| crystal | case | theory | remark | lattice thermal conductivity at 300 K (perpendicular to c) [W/(m K)] | lattice thermal conductivity at 300 K (along c) [W/(m K)] |
|---|---|---|---|---|---|
| 4H-silicon carbide | Mn at the Si position, 4H, site Si_k, q = +1, 2S = 2, n_def = 1 × 10²⁰ cm⁻³, no phonon-carrier scattering | HSE06 (partly with r²SCAN force constants) + T-matrix and Boltzmann transport | the same calculation in r2SCAN missed its lab check on dopants that give free carriers; the defect's scattering is probably a little low; leaves out scattering by the defect's spin or reorientation; from a small supercell, whose images affect the defect strongly | 256 | 223 |